Calculated properties

[HSE06-D3(BJ)//r2SCAN+rVV10] fluorinated α-Al2O3(0001) with 15.3 F/nm², ligand transfer F* + NbCl5 → Cl* + NbFCl4, which hands Cl to a top Al atom (originally bonded to 3 O and 3 F), cell area 1.37 nm² (remark: not checked against measurements; a surface atom is also pulled from its site; the product has a lower form): E_rxn, isolated reactants to isolated products = 2.56 eV
[r2SCAN+rVV10] bare W(110), reaction MoO2Cl2 → MoO2Cl* + Cl* at a full inhibitor layer of bis(dimethylamino)dimethylsilane (bound by SiMe2(NMe2)2 → SiC4H12N* + C2H6N*; 1.3 per nm²), less one molecule per cell,, 1.48 nm² cell (remark: not checked against measurements): final-state energy with products adsorbed, relative to reactants at infinite separation = -5.58 eV
[ωB97M-V//r2SCAN+rVV10] amorphous Si3N4 with 4.3 NH2 and 4.3 NH per nm², reaction N-H* + Hf(MeCp)2Me(OMe) → N-Hf(MeCp)2Me* + MeOH (Hf(MeCp)2Me(OMe) = methoxo(methyl)bis(methylcyclopentadienyl)hafnium), 1.16 nm² cell (remark: not checked against measurements; its edge-sharing tetrahedra may be unusually reactive; one patch of a glass that a learned potential made; the slab has a lower form): final-state energy with products adsorbed, relative to reactants at infinite separation = -0.63 eV, ΔE, separated reactants → separated products = -0.35 eV, desorption energy of the gaseous by-product = 0.28 eV
[r2SCAN on r2SCAN+rVV10 geometries] amorphous-phase Zn2SiO4, reaction Si-O + H2O → Si-OH + H-O of one molecule with one Si-O bond, at a 1.66 Å scissile bond chosen as representative, where the attacked silicon has 4 O ligands and the leaving oxygen binds 2 Si and 1 Zn at 120° and 121° to the bond (remark: the same calculation in r2SCAN+rVV10 missed its lab check on reaction energies; a learned potential made the glass; other bonds change too; the search is unsure in glasses with a metal; includes a lasting rearrangement of the glass): E(product) − E(empty glass) − E(free molecule) = 0.82 eV
[RPBE//r2SCAN+rVV10] clean molybdenum (110) surface, reaction NMe3 → C3H8N* + H* (by C-H scission; NMe3 = trimethylamine), supercell area of 1.12 nm² (remark: not checked against measurements): final-state energy with products adsorbed, relative to reactants at infinite separation = -0.56 eV
[RPBE//r2SCAN+rVV10] otherwise H-covered GaN(0001), reaction CH3* + H* → CH4(g) (recombinative desorption) at two neighbouring top atoms (Ga-CH3 and Ga-H), H on three top atoms in four, 1.05 nm² cell (remark: not checked against measurements): energy change of reaction, final state = separated products = 1.44 eV, pre-desorption reaction energy (to adsorbed products) = 1.66 eV, desorption energy of the gaseous product = -0.22 eV
[r2SCAN+rVV10//rev-vdW-DF2] dissociation of adsorbed NHNH into adsorbed NHN and H on the Hf/N-terminated HfN(100) surface (remark: not checked against measurements; the program warned about an electronic state): reaction energy E_rxn, non-interacting separate adsorbates = 0.17 eV
[r2SCAN+rVV10//rev-vdW-DF2] the reaction Ir(EtCp)* → Ir(cyclo[C(CHCH3)CHCHCHCH])* + H* on Ir(111) (remark: this method puts whole depositions too far uphill): reaction energy E_rxn, non-interacting separate adsorbates = 0.04 eV
[ωB97M-V//r2SCAN+rVV10] hydroxylated (-111) surface of monoclinic ZrO2, with 4.5 bridging OH groups per nm², reaction Hf(NO3)4 → Hf(NO3)3* + NO3*, supercell area of 1.33 nm² (remark: not checked against measurements): energy change from isolated reactants to adsorbed products, surface annealed = -3.70 eV
[rev-vdW-DF2] reaction MoH2(Cp)* → MoH2* + (Cp)* on Mo/N-terminated β-Mo2N(001) (remark: this method puts whole depositions too far uphill): reaction energy E_rxn, non-interacting separate adsorbates = 0.61 eV
[rev-vdW-DF2//r2SCAN+rVV10] α-cristobalite SiO2(101) surface with a single-silanol density of 4.9 nm⁻², reaction O-SiH(NMe2)2* + O → O-Si(NMe2)2* + OH (hydrogen abstraction by a radical; following O-H* + SiH(NMe2)3 → O-SiH(NMe2)2* + HNMe2; the grafted Si is bonded to one O of the surface), surface supercell of 1.63 nm² (remark: not checked against measurements; other bonds change too): energy of reaction between isolated reactants and isolated products = -0.76 eV
[RPBE//rev-vdW-DF2] Rh(CH3)F5(a) → RhF5(a) + CH3(a) on the rhodium (111) surface (remark: this method puts whole depositions too far uphill): reaction energy E_rxn, non-interacting separate adsorbates = 0.16 eV
[rev-vdW-DF2] reaction AlH(iPr-amd)* → Al(iPr-amd)* + H* on Co(0001), iPr-amd: N,N'-diisopropylacetamidinate (remark: this method puts whole depositions too far uphill): reaction energy E_rxn, non-interacting separate adsorbates = -1.29 eV
[rev-vdW-DF2] CCCC(ads) → 2 C2(ads) on NiSi(111) with Ni/Si termination (remark: not checked against measurements): reaction energy E_rxn, non-interacting separate adsorbates = -0.16 eV
[r2SCAN+rVV10] Si(111) covered by 1 ML H (one per top Si atom), etch step (*Si)SiH(OH)2 → *SiH + Si(OH)2(g) (Si(OH)2 leaving), cell area 1.15 nm² (remark: this method missed its lab check on desorption): reaction energy with the separated products as the final state = 1.78 eV, product desorption energy = 0.20 eV
[r2SCAN+rVV10//rev-vdW-DF2] CH2CHC dissociation into CH2 and CHC on the Si-terminated (011) surface of PtSi (lattice axes b < a < c) (remark: not checked against measurements): reaction energy E_rxn, non-interacting separate adsorbates = 0.75 eV